Computed values

According to HSE06 on r2SCAN geometries, a Zn atom (neighbours O at 1.94, 1.99, 2.02 and 2.07 Å; H at 1.67 Å; nearest metal Ga at 2.91 Å; 1.67 Å from the defect) at interstitial H (charge 0; as H on metal; nearest metals Zn at 1.7 Å, Zn at 1.7 Å, Ga at 3.0 Å, Zn at 3.3 Å and In at 3.4 Å) in amorphous InGaZnO4 with a low mass density of 5.53 g cm⁻³ (remark: a learned potential made the glass; the structure isn't a minimum in HSE06; this form is never the stable one in HSE06) has a net s spin on the atom (in its PAW sphere) of -0.001 electrons, a net p spin on the atom (in its PAW sphere) of 0.015 electrons and a net d spin on the atom (in its PAW sphere) of 0.069 electrons.